First-principles data

compound; symmetry; system; method; remark; result
Al3Zr (zirconium trialuminide); I4/mmm; V_Al-V_Zr divacancy, D023 structure; PBEsol; the same calculation in r2SCAN missed its lab check on diffusion in compounds; effective formation energy at 300 °C and exact stoichiometry 3.10 eV
missing hafnium atom on the C49 HfSi2(001) surface terminated by both hafnium and silicon; -; ideal cut; RPBE; "not checked against measurements; its lowest form is Si vacancy plus Si on Hf's site; this ideal face wouldn't be stable in equilibrium"; effective formation energy for the stoichiometric composition of the bulk at 300 °C, relative to that bulk 0.51 eV
CaSi; Cmcm; Si on Ca's site paired with one Ca vacancy; r2SCAN; "this method missed its lab check on diffusion in compounds; uses lower magnetic states in which it wasn't relaxed"; effective formation energy at 300 °C and exact stoichiometry 3.58 eV
adsorbed Si atom on Si-terminated RuSi(111) (CsCl structure); -; ideal cut, lowest-energy termination; RPBE; "not checked against measurements; this ideal face wouldn't be stable in equilibrium"; effective formation energy for the stoichiometric composition of the bulk at 300 °C, relative to that bulk -0.16 eV
Au adatom on Al/Au-terminated fluorite AuAl2(110); -; ideal cut; RPBE; "not checked against measurements; may depend on the cell's size; this ideal face wouldn't be stable in equilibrium"; effective formation energy for the stoichiometric composition of the bulk at 300 °C, relative to that bulk -0.32 eV
Si adatom on the C40-type NbSi2(10-11) surface terminated by Si atoms; -; top atoms shifted to the lowest form found in the cut's own cell; PBEsol; "not checked against measurements; this form of the face wouldn't be stable in equilibrium"; effective formation energy for the stoichiometric composition of the bulk at 300 °C, relative to that bulk -0.03 eV
LaSi2 (lanthanum disilicide); I41/amd; V_La-V_Si divacancy; RPBE; the same calculation in r2SCAN missed its lab check on diffusion in compounds; effective formation energy at 300 °C and exact stoichiometry 1.42 eV
NiSi (nickel monosilicide); Pnma; vacancy on the nickel sublattice; PBEsol; the same calculation in r2SCAN missed its lab check on diffusion in compounds; effective formation energy at 300 °C and exact stoichiometry 1.31 eV